{"formula": "Ni1 Pd1 Ti4", "sg": "Cmmm", "case": "in the unit cell of Ti4PdAu", "xc": "HSE06", "remark": "without LO-TO splitting", "ω_max(Γ) [1/cm]": 304}
{"formula": "La4SiSeS2", "sg": "P2/m", "xc": "PET-OMat-S (machine-learned potential)", "enthalpy of formation [eV atom⁻¹]": -1.8}
{"formula": "Pd3 Rh2", "sg": "I4/mmm", "xc": "PET-OMat-S (machine-learned potential)", "bulk modulus B [GPa]": 187}
{"formula": "HgIn2TeSe3", "sg": "Cm", "xc": "PET-OMAD-S (machine-learned potential)", "mean atomic volume [Å3/atom]": 30}
{"formula": "B2 S6 Sn1 Ti1", "sg": "R-3", "case": "under biaxial strain of +0.5% in the (0001) plane", "xc": "GGA-PBEsol", "mean atomic volume [Å3/atom]": 20}
{"formula": "Sr2 Zn1", "sg": "I4/mmm", "xc": "SevenNet-l3i5 (machine-learned potential)", "enthalpy of formation [eV atom⁻¹]": -0.2}
{"formula": "ordered Cs1.5Rb0.5NaP", "sg": "P3m1", "xc": "GGA-PBEsol", "polycrystalline longitudinal elastic wave velocity v_l [km s⁻¹]": 2.378, "shear sound speed (polycrystalline) [km s⁻¹]": 1.401, "Θ_D (elastic) [K]": 139.6}
{"formula": "AgCuAl3", "sg": "I4mm", "xc": "EAM (force field)", "elastic stiffness constant C44 [GPa]": 41.36, "Poisson's ratio ν_H in the Hill approximation": 0.354}
{"formula": "GaAl7N8", "sg": "Cmmm", "case": "+2% biaxial strain in the (001) plane", "xc": "PET-OMat-S (machine-learned potential)", "mean atomic volume [Å3/atom]": 9}
{"formula": "Ga1 N2 Y1", "sg": "P-4m2", "case": "ε_[100] = +1%, uniaxial", "xc": "HSE06", "computed direct band gap [eV]": 2.865}
{"formula": "Mg6Ga3Si2Ge", "sg": "C2", "case": "-2.4% biaxial strain in the (001) plane, other dimensions held", "xc": "r²SCAN", "mean nearest-neighbour distance [Å]": 2.539, "shortest Mg nearest-neighbour distance [Å]": 2.630, "d_max from Mg to its first coordination shell [Å]": 2.905}
{"formula": "Al1 Au1 Hf1", "sg": "P-6m2", "xc": "r²SCAN", "average DOS within approximately ±0.2 eV of the Fermi level [states/eV per atom]": 0.440, "avg. Fermi velocity v_F [10⁵ m/s]": 5.554, "E − E(F-43m) [meV per atom]": 8.74}
{"formula": "Al2 La1 Ru2", "sg": "I4/mmm", "xc": "GGA-PBEsol", "mean atomic volume [Å3/atom]": 19}
{"formula": "Ba1 In2 O4", "sg": "P21/m", "xc": "MACE-MPA-0 (machine-learned potential)", "bulk modulus B [GPa]": 90}
{"formula": "Mo1 Ni1 Ru1", "sg": "P-6m2", "xc": "HSE06", "computed band gap [eV]": 0.0}
{"formula": "S1 Se1 Si1", "sg": "Ima2", "case": "6 GPa", "xc": "HSE06+D3", "remark": "without LO-TO splitting", "ω_max(Γ) [1/cm]": 618}
{"formula": "C5 Hf1 Nb2 Si2", "sg": "P3m1", "xc": "GGA-PBEsol", "mean atomic volume [Å3/atom]": 13}
{"formula": "Mg4Zn2GeO8", "sg": "I4/mmm", "xc": "MACE-MPA-0 (machine-learned potential)", "mean atomic volume [Å3/atom]": 10}
{"formula": "ordered In0.6Al0.4P0.6Sb0.4", "sg": "R3m", "case": "+1.5% [11-20]/[0001] shear strain", "xc": "AM05", "computed band gap [eV]": 0.0}
{"formula": "Be2 Cd1 S5 Zn2", "sg": "R3m", "xc": "r²SCAN+D4", "mean atomic volume [Å3/atom]": 18}
{"formula": "Al4 As3 Bi1", "sg": "P-43m", "xc": "GGA-PBEsol", "remark": "without LO-TO splitting", "ω_max(Γ) [1/cm]": 373}
{"formula": "NbOClBr2", "sg": "C2", "case": "-2.4% uniaxial strain along [100]", "xc": "r²SCAN+D3(BJ)", "mean atomic volume [Å3/atom]": 25}
{"formula": "CaMg2PAs", "sg": "P3m1", "xc": "DD-r²SCANH", "computed direct band gap [eV]": 3.224}
{"formula": "Ag1 Al2 As1 Te2", "sg": "I-4m2", "xc": "GGA-PBEsol", "enthalpy of formation [eV atom⁻¹]": -0.3}